Task: estimate the DD-r2SCANH with spin-orbit coupling result for MgZrO₃ (magnesium zirconate) (R3c).
Answer: calculated band gap 7.60 eV